Formula  Case  Method  Maximum Br-Ge-H angle [degrees]
gaseous GeHBr3⁺  doublet, cation of: tribromogermane  ωB97X-D3(BJ)  121